The etch step (*Ge)GeI3 → *GeI + GeI2(g) (GeI2 leaving) on (111)-oriented germanium in which every top surface atom carries one H atom (simulation box with 1.25 nm² in-plane area) was studied in r2SCAN+rVV10 (remark: this method missed its lab check on barriers), where its ΔE‡ equals 0.93 eV, its backward barrier from the surface-bound products equals 0.58 eV and its overall energy barrier (largest increase from any state to a subsequent one, including desorption) equals 0.96 eV.